DFT results

ordered Na0.5Li0.5N3 [C2/m] by r2SCAN+rVV10 => volumetric mass density 1.97 g/cm3, atomization energy per atom 4.12 eV/atom
CuTe2Br [P21/c] by r2SCAN+rVV10 => volumetric mass density 5.74 g/cm3, formation energy with respect to competing phases -40 meV atom⁻¹, atomization energy per atom 2.89 eV/atom